{"compound": "clean Ru(0001) surface versus an a-SiO2 surface with 4.1 OH groups per nm²", "system": "initial uptake of tricarbonyl(trimethylenemethane)ruthenium after the inhibitor C6H6 (100 Pa; a layer with a one-molecule gap in each cell wherever it stays), 10 Pa precursor partial pressure", "method": "transition-state theory on r2SCAN+rVV10 (no better than guessing on published processes)", "remark": "this method missed its lab check on sticking probabilities; first steps on ideal surfaces, not a film's selectivity; one patch of a glass that a learned potential made; the limits are for a further step that takes 1 s or no time; the reference surface relaxed to a lower form; the slab has a lower form; this approach missed its lab check on selectivity; uptake on Ru(0001) may be too high", "lower bound on the orders of magnitude by which uptake is faster on Ru(0001) than on SiO2 at 250 °C": 7.3, "orders of magnitude by which uptake on Ru(0001) is faster than on SiO2 at 250 °C, upper limit": 8.8}